compound	symmetry	case	measured	functional	result
Zn5S3SeTe	Imm2	-	-	PBEsol	K0 66 GPa
rock-salt AlN	-	-	a = 4.045 Å (rock-salt (B1), X-ray powder diffraction); AlN (point group 6mm, P63mc): density = 3.26 g/cm³	r2SCAN	lattice parameter along the a axis 4.038 angstrom; crystallographic density Dx 4.136 g cm⁻³; mean NN distance 2.019 angstrom; avg. distance from Al to its 6 NNs 2.019 angstrom
B3C6N2P	No. 1	S-for-N substitution (S(N)) (site 2 of 2), site fraction 1/8	-	PBEsol	lattice parameter along the a axis 3.769 angstrom; length of lattice vector b 4.640 angstrom; cell parameter along the c axis 5.392 angstrom; average bond length at the dopant site (4 nearest neighbors) 1.818 angstrom; lattice volume change on a per-atom basis 3.058 %
(11-20)-oriented CSi surface	No. 166	4.6 Å slab	CSi (phase not stated): mean surface energy = 2.8 J/m² (ceramic)	r2SCAN	surface energy γ 2.57 J m-2